Simulation summary

formula	space group	system	functional	remark	result
beta-gallium oxide	-	fluorine–vacancy defect pair (F<sub>O</sub>–V<sub>Ga</sub>), CN(Ga site) = 4 O at 1.84 Å on average, CN(O site) = 3 Ga at 1.91 Å on average, total moment 1 μ_B in the -1 charge state and 0 μ_B in the -2 charge state, using the metastable structure of the -1 charge state	DD-r2SCAN + one-dimensional multiphonon theory with HSE06 coupling	the host also self-traps holes; from an extrapolated curve; other routes probably dominate; such values missed their lab check badly, and real capture can be far faster	direct multiphonon-emission cross section for valence-band hole capture at 300 K, q = -2 3.8e-17 cm²
zinc blende silicon carbide	-	carbon self-interstitial, total magnetic moment 0 μB for q = +2 and 1 μB for q = +1	HISS + one-dimensional multiphonon theory with HSE06 coupling	the carrier changes its orbital on the way; such values missed their lab check badly, and real capture can be far faster	direct multiphonon-emission cross section for valence-band hole capture at 300 K, q = +1 1e-19 cm²
HfSiO4	I41/amd	Ti on Hf's site, net spin 1 μB at charge +1 and 0 μB at charge 0	HISS + one-dimensional multiphonon theory with HSE06 coupling	the carrier changes its orbital on the way; from an extrapolated curve; such values missed their lab check badly, and real capture can be far faster	direct multiphonon-emission cross section for valence-band hole capture at 300 K, q = 0 6.1e-17 cm²
cubic gallium arsenide	-	gallium–vacancy defect pair (Ga<sub>As</sub>–V<sub>As</sub>), net spin moment: 0 μB for charge +1, 1 μB for charge 0, metastable defect configuration for charge 0	HSE06 + one-dimensional multiphonon theory	from an extrapolated curve; other routes probably dominate; such values missed their lab check badly, and real capture can be far faster	direct nonradiative multiphonon electron capture cross section at T = 300 K, initial charge state +1 6e-15 cm²; direct nonradiative multiphonon electron capture cross section at T = 150 K, initial charge state +1 1.2e-14 cm²; direct nonradiative multiphonon electron capture cross section at T = 450 K, initial charge state +1 3.8e-15 cm²; C<sub>n</sub> (300 K, direct multiphonon capture, defect charge q = +1 before capture) 2.9e-07 cm³/s; local Arrhenius activation energy of the electron-capture cross-section σ<sub>n</sub> at about 300 K, trap charge +1 before capture -0.03 eV
IGZO	P2/m, no. 10	aluminum–vacancy defect pair (Al<sub>Zn</sub>–V<sub>Zn</sub>), cation-ordered cell, M = 1 μB at charge +2, M = 0 μB at charge +1	DD-r2SCAN + one-dimensional multiphonon theory with HSE06 coupling	one charge is never the lowest (negative U); other routes probably dominate; such values missed their lab check badly, and real capture can be far faster	direct nonradiative multiphonon electron capture cross section at T = 300 K, initial charge state +2 5.1e-16 cm²
wurtzite aluminum nitride	P6<sub>3</sub>mc, no. 186	carbon–vacancy defect pair (C<sub>N</sub>–V<sub>Al</sub>), total magnetic moment 1 μB for q = +3 and 0 μB for q = +2	HSE06 + one-dimensional multiphonon theory	it has rearranged away from the named sites; the same atoms are lower as another defect; an unsure charge correction; the carrier moves to other atoms on the way, and a lower barrier may exist; the repulsion is overstated; such values missed their lab check badly, and real capture can be far faster	direct multiphonon-emission cross section for valence-band hole capture at 300 K, q = +2 9.7e-21 cm²; direct multiphonon-emission cross section for valence-band hole capture at 150 K, q = +2 2.3e-22 cm²; direct multiphonon-emission cross section for valence-band hole capture at 450 K, q = +2 5.4e-20 cm²; direct multiphonon hole capture coefficient at 300 K for the defect in charge state +2 9e-14 cm³/s; local Arrhenius activation energy of the cross-section for capturing a hole at charge +2, near 300 K 0.12 eV
alpha-quartz silica	P3<sub>2</sub>21, no. 154	carbon–germanium defect pair (C<sub>Si</sub>–Ge<sub>Si</sub>), total magnetic moment 1 μB for q = -1 and 0 μB for q = -2	r2SCAN + one-dimensional multiphonon theory with HSE06 coupling	one charge is never the lowest (negative U); the same atoms are lower as another defect; the repulsion is overstated; such values missed their lab check badly, and real capture can be far faster	direct nonradiative multiphonon electron capture cross section at T = 300 K, initial charge state -1 2.3e-19 cm²
fluorite calcium fluoride	-	fluorine monovacancy, total magnetic moment 0 μB for q = +1 and 1 μB for q = 0	HISS + one-dimensional multiphonon theory with HSE06 coupling	near or past the s-wave limit, so it only shows fast capture; such values missed their lab check badly, and real capture can be far faster	direct nonradiative multiphonon electron capture cross section at T = 300 K, initial charge state +1 3.8e-12 cm²
beta-silicon nitride	-	boron–carbon defect pair (B<sub>Si</sub>–C<sub>N</sub>), N site, CN = 3 (Si), d<sub>avg</sub> = 1.74 Å, M = 1 μB (q = -1), 0 μB (q = -2), metastable at q = -1	HISS + one-dimensional multiphonon theory with HSE06 coupling	the pair isn't bound at some charges; from an extrapolated curve; other routes probably dominate; such values missed their lab check badly, and real capture can be far faster	direct multiphonon-emission cross section for valence-band hole capture at 300 K, q = -2 1e-24 cm²
monoclinic hafnium oxide	P2<sub>1</sub>/c, no. 14	calcium–vacancy defect pair (Ca<sub>Hf</sub>–V<sub>O</sub>), O site, CN = 3 (Hf), d<sub>avg</sub> = 2.08 Å, M = 0 μB (q = +2), 1 μB (q = +1), metastable at q = +1	HISS + one-dimensional multiphonon theory with HSE06 coupling	one charge is never the lowest (negative U); from an extrapolated curve; other routes probably dominate; such values missed their lab check badly, and real capture can be far faster	direct nonradiative multiphonon electron capture cross section at T = 300 K, initial charge state +2 2.1e-15 cm²
c-silicon	-	germanium–selenium defect pair (Ge<sub>Si</sub>–Se<sub>Si</sub>), total magnetic moment 0 μB for q = +2 and 1 μB for q = +1	r2SCAN + one-dimensional multiphonon theory with HSE06 coupling	other routes probably dominate; such values missed their lab check badly, and real capture can be far faster	direct multiphonon-emission cross section for valence-band hole capture at 300 K, q = +1 2.4e-21 cm²
cubic yttrium oxide	Ia-3, no. 206	substitutional antimony on the yttrium site, 6-coordinate Y site, mean Y–O bond length 2.28 Å, spin-only moments 1 μB (charge +1) and 0 μB (charge 0)	DD-r2SCAN + one-dimensional multiphonon theory with HSE06 coupling	one charge is never the lowest (negative U); the host also self-traps holes; depends on where the coupling is taken; such values missed their lab check badly, and real capture can be far faster	direct multiphonon-emission cross section for valence-band hole capture at 300 K, q = 0 6.8e-23 cm²
monoclinic ZrO2	P21/c	Se on O's site, on the O site with 4 Zr neighbours at a mean 2.21 Å, net spin 0 μB at charge +4 and 1 μB at charge +3, in a metastable form at charge +3	DD-r2SCAN + one-dimensional multiphonon theory with HSE06 coupling	it has rearranged away from the named sites; one charge is never the lowest (negative U); the host also self-traps holes; the repulsion is overstated; depends on where the coupling is taken; such values missed their lab check badly, and real capture can be far faster	direct multiphonon-emission cross section for valence-band hole capture at 300 K, q = +3 2.6e-24 cm²
zinc blende indium phosphide	-	substitutional palladium on the indium site, total magnetic moment 3 μB for q = 0 and 2 μB for q = -1	HSE06 + one-dimensional multiphonon theory	the spin is unsure; from an extrapolated curve; other routes probably dominate; such values missed their lab check badly, and real capture can be far faster	direct nonradiative multiphonon electron capture cross section at T = 300 K, initial charge state 0 9e-22 cm²; direct nonradiative multiphonon electron capture cross section at T = 150 K, initial charge state 0 8.9e-24 cm²; direct nonradiative multiphonon electron capture cross section at T = 450 K, initial charge state 0 1.3e-20 cm²; C<sub>n</sub> (300 K, direct multiphonon capture, defect charge q = 0 before capture) 3.7e-14 cm³/s; local Arrhenius activation energy of the electron-capture cross-section σ<sub>n</sub> at about 300 K, trap charge 0 before capture 0.18 eV
tetragonal SrTiO3	I4/mcm	Cu on Ti's site, net spin 2 μB at charge -1 and 1 μB at charge -2	DD-r2SCAN + one-dimensional multiphonon theory with HSE06 coupling	depends on the cell's size; may include a distortion of the host itself; from an extrapolated curve; depends on where the coupling is taken; such values missed their lab check badly, and real capture can be far faster	direct nonradiative multiphonon electron capture cross section at T = 300 K, initial charge state -1 1.6e-18 cm²
α-germanium	-	carbon–nitrogen defect pair (C<sub>Ge</sub>–N<sub>Ge</sub>), net spin moment: 0 μB for charge -1, 1 μB for charge -2, metastable defect configuration for charge -1	DD-r2SCAN + one-dimensional multiphonon theory with HSE06 coupling	it has rearranged away from the named sites; one charge is never the lowest (negative U); depends on the cell's size; from an extrapolated curve; other routes probably dominate; such values missed their lab check badly, and real capture can be far faster	direct nonradiative multiphonon electron capture cross section at T = 300 K, initial charge state -1 1.7e-18 cm²